## Bi2Na2O2SSe (space group Cmm2), Cmm2 configuration
vdW-DF-cx results
remark: doubtful: it includes the strain energy of another functional's geometry
energy relative to the P4mm order: 1.577 meV/atom

## Nb2ScLuSi2 (space group Ima2)
HSE03 results
remark: doubtful: it includes the strain energy of another functional's geometry
energy relative to the P4mm order: -2.541 meV/atom

## ordered SrMgSi0.5Ge0.5 (space group Pmma)
r2SCAN+SOC results
remark: doubtful: it includes the strain energy of another functional's geometry
energy relative to the P4mm order: -0.050 meV/atom

## CuCoRuTi3 (space group I4/mmm), I4/mmm configuration, 100% heteroatomic pairs
DFT-r2SCAN results
remark: doubtful: it includes the strain energy of another functional's geometry
energy relative to the P4mm order: -25.02 meV/atom

## K2Mg2SbBi (space group I-4m2)
DFT-HSE06 results
energy relative to the P4mm order: -0.353 meV/atom

## Sc2YAlN4 (space group Cmm2)
r2SCAN50 results
remark: doubtful: it includes the strain energy of another functional's geometry
energy relative to the P4mm order: -36.06 meV/atom

## ordered Cs0.5K0.5NaTe (space group P2_1/m)
optB88-vdW results
remark: doubtful: it includes the strain energy of another functional's geometry
energy relative to the P4mm order: -4.232 meV/atom